Simulation summary

r2SCAN run on BaPd2Ge (No. 62) finished: ΔH_f = -0.66 eV atom⁻¹